We ran DD-r2SCAN + one-dimensional multiphonon theory with HSE06 coupling on a N(i) center in HfZrO4 (Pc) (overall spin moment 0 μB when the defect charge is +1, 1 μB when it is 0) (remark: a lower electronic state was found; one vibration describes it poorly; the host also self-traps holes; such values missed their lab check badly, and real capture can be far faster) and found that its direct non-radiative multiphonon capture cross-section for holes at 300 K, defect initially in charge state 0 is 6.2e-18 cm².
When a Li(Al) center in AlN (total magnetic moment 3 μB for q = +1 and 2 μB for q = 0, metastable configuration at q = 0) is calculated with HISS + one-dimensional multiphonon theory with HSE06 coupling (remark: the spin is unsure; such values missed their lab check badly, and real capture can be far faster), the direct non-radiative multiphonon capture cross-section for holes at 300 K, defect initially in charge state 0 is 1.6e-14 cm².
We ran r2SCAN + one-dimensional multiphonon theory with HSE06 coupling on a N(i) center in monoclinic ZrO2 (P21/c) (overall spin moment 0 μB when the defect charge is +3, 1 μB when it is +2) (remark: from an extrapolated curve; other routes probably dominate; such values missed their lab check badly, and real capture can be far faster) and found that its direct MPE electron capture cross section at 300 K (initial charge +3) is 3.9e-24 cm².
We ran HSE06 + one-dimensional multiphonon theory on the Sn(Ga)–V(As) complex in GaAs (overall spin moment 0 μB when the defect charge is +2, 1 μB when it is +1) (remark: one charge is never the lowest (negative U); the carrier changes its orbital on the way; from an extrapolated curve; such values missed their lab check badly, and real capture can be far faster) and found that its direct MPE electron capture cross section at 300 K (initial charge +2) is 2.3e-14 cm², its direct MPE electron capture cross section at 150 K (initial charge +2) is 4e-14 cm², its direct MPE electron capture cross section at 450 K (initial charge +2) is 1.5e-14 cm², its direct multiphonon electron capture coefficient at 300 K for the defect in charge state +2 is 1.1e-06 cm³/s and its E_σ for electron capture near 300 K, initial charge state q = +2 is -0.03 eV.
We ran HSE06 + one-dimensional multiphonon theory on the Al(Si)–V(O) complex in α-quartz SiO2 (P3221) (overall spin moment 1 μB when the defect charge is 0, 0 μB when it is -1) (remark: one charge is never the lowest (negative U); other routes probably dominate; depends on where the coupling is taken; such values missed their lab check badly, and real capture can be far faster) and found that its direct non-radiative multiphonon capture cross-section for holes at 300 K, defect initially in charge state -1 is 1.6e-18 cm², its direct non-radiative multiphonon capture cross-section for holes at 150 K, defect initially in charge state -1 is 1.6e-18 cm², its direct non-radiative multiphonon capture cross-section for holes at 450 K, defect initially in charge state -1 is 2.8e-18 cm², its nonradiative hole capture coefficient at 300 K, direct multiphonon emission, for a centre initially in charge state -1 is 9e-12 cm³/s and its E_a(σ_p) near 300 K, q = -1 before capture is 0.02 eV.
When the Mg(Hf)–Ti(Hf) complex in monoclinic HfO2 (overall spin moment 0 μB when the defect charge is -2, 1 μB when it is -3) is calculated with r2SCAN + one-dimensional multiphonon theory with HSE06 coupling (remark: the pair isn't bound at some charges; such values missed their lab check badly, and real capture can be far faster), the direct MPE electron capture cross section at 300 K (initial charge -2) is 1.8e-19 cm².
We ran DD-r2SCAN + one-dimensional multiphonon theory with HSE06 coupling on a Fe(La) center in A-La2O3 (overall spin moment 6 μB when the defect charge is +1, 5 μB when it is 0) (remark: the host also self-traps holes; from an extrapolated curve; such values missed their lab check badly, and real capture can be far faster) and found that its direct non-radiative multiphonon capture cross-section for holes at 300 K, defect initially in charge state 0 is 5.8e-15 cm².
When N on O's site next to a vacancy of In in bixbyite In2O3 (Ia-3) (on the In site with 6 O neighbours at a mean 2.19 Å, net spin 0 μB at charge +2 and 1 μB at charge +1) is calculated with HISS + one-dimensional multiphonon theory with HSE06 coupling (remark: it has rearranged away from the named sites; one charge is never the lowest (negative U); other routes probably dominate; such values missed their lab check badly, and real capture can be far faster), the direct MPE electron capture cross section at 300 K (initial charge +2) is 2.8e-16 cm².